compound  symmetry  case  theory  remark  result
Ni3PtCa2  R-3m, #166  neutral N in an interstitial position (N_i), 24 atoms per supercell  mBEEF  -  density of states within about 0.4 eV of the Fermi level 0.616 states/eV per atom
TaZr2C2N  P3m1, #156  B-for-C substitution (B_C) (next to 3 Ta and 3 Zr), 1/8 substitution  PBEsol  -  density of states within about 0.4 eV of the Fermi level 0.268 states/eV per atom
Mg3Ca4  R-3, #148  neutral interstitial Ca (Ca_i), 28 atoms per supercell  HSE06  -  density of states within about 0.4 eV of the Fermi level 0.693 states/eV per atom
AuCu2Sn3  R-3c  neutral Sn vacancy, 24-atom cell  HSE06  -  density of states within about 0.4 eV of the Fermi level 0.307 states/eV per atom
Ta3B2  P4/mbm, #127  Cd-for-Ta substitution (Cd_Ta) (6-fold site), 1/24 substitution  r2SCAN  -  density of states within about 0.4 eV of the Fermi level 0.299 states/eV per atom
SnGe4Si9  R3m  neutral Si vacancy (site 3 of 9), 42-atom cell  PBEsol  -  density of states within about 0.4 eV of the Fermi level 0.162 states/eV per atom
Bi2Rh  P21/c, #14  -  EV93  -  density of states within about 0.4 eV of the Fermi level 0.366 states/eV per atom
In5S8  I-4m2  neutral S vacancy (3-fold site), 26-atom cell  HSE06  -  density of states within about 0.4 eV of the Fermi level 0.002 states/eV per atom
Cu9Ag2Ca  C2/m, #12  neutral Ag monovacancy (V_Ag), 36 atoms per supercell  PBEsol  -  density of states within about 0.4 eV of the Fermi level 0.334 states/eV per atom
CaBa5  P-62m, #189  -  LDA  -  density of states within about 0.4 eV of the Fermi level 1.534 states/eV per atom
AuAg6  Fmmm, #69  -  PBEsol  -  density of states within about 0.4 eV of the Fermi level 0.264 states/eV per atom
Al2Cu2AuAgMn2  P-4m2, #115  -  r2SCAN  doubtful  density of states within about 0.4 eV of the Fermi level 0.281 states/eV per atom; spin polarisation near the Fermi level -21.09 %